Relaxed structures from a DFT study of the reaction Cl* → Cl(g) (desorption of a radical) at a surface Al atom on otherwise clean AlSb(110)

They can include metastable forms and reference structures, such as a clean host or a free molecule. Learned potentials proposed many of the starting structures, and made any amorphous part.

A slab (Al30ClH12Sb30, net moment 1 μB), relaxed in r2SCAN+rVV10 with the first 24 atoms held:
73
Lattice="13.0637 0 0 0 12.3166 0 0 0 25" pbc="T T F"
H 2.177 3.626 6
H 6.532 3.626 6
H 10.886 3.626 6
H 2.177 9.784 6
H 6.532 9.784 6
H 10.886 9.784 6
H 0 0.912 6.114
H 4.355 0.912 6.114
H 8.709 0.912 6.114
H 0 7.071 6.114
H 4.355 7.071 6.114
H 8.709 7.071 6.114
Al 0 0 7.404
Al 4.355 0 7.404
Al 8.709 0 7.404
Sb 2.177 4.619 7.404
Sb 6.532 4.619 7.404
Sb 10.886 4.619 7.404
Al 0 6.158 7.404
Al 4.355 6.158 7.404
Al 8.709 6.158 7.404
Sb 2.177 10.777 7.404
Sb 6.532 10.777 7.404
Sb 10.886 10.777 7.404
Al 2.18 3.004 9.549
Al 6.533 2.99 9.528
Al 2.177 9.16 9.549
Al 10.89 9.163 9.548
Sb 0.003 1.468 9.602
Sb 4.353 1.458 9.61
Sb 8.712 1.458 9.609
Al 10.887 3.003 9.552
Sb 0 7.621 9.609
Sb 4.352 7.619 9.613
Sb 8.708 7.631 9.6
Al 6.525 9.163 9.554
Sb 6.53 4.539 11.707
Al 8.715 6.078 11.745
Sb 10.896 10.689 11.75
Sb 2.175 4.521 11.755
Sb 10.889 4.53 11.759
Al 0.006 6.081 11.766
Al 4.342 6.072 11.77
Sb 2.172 10.671 11.763
Sb 6.526 10.669 11.775
Al 0.005 12.244 11.755
Al 4.347 12.223 11.761
Al 8.706 12.224 11.76
Sb 0.004 1.508 13.913
Sb 4.322 1.478 13.929
Sb 8.711 1.49 13.924
Al 6.509 2.992 13.9
Sb 0.015 7.635 13.944
Sb 4.359 7.585 13.947
Sb 8.724 7.692 13.883
Al 10.884 3.048 14.009
Al 2.171 3.08 14.03
Al 2.204 9.188 14.024
Al 6.494 9.187 14.042
Al 10.92 9.217 14.005
Al 0.024 5.601 15.633
Al 8.865 5.69 15.571
Al 4.349 11.75 15.594
Al 0.005 11.781 15.569
Al 8.697 11.757 15.577
Sb 6.467 4.687 15.952
Al 4.113 6.076 16.157
Sb 2.155 4.3 16.395
Sb 10.912 4.303 16.395
Sb 2.163 10.491 16.37
Sb 6.532 10.487 16.385
Sb 10.89 10.508 16.353
Cl 4.255 7.335 17.867
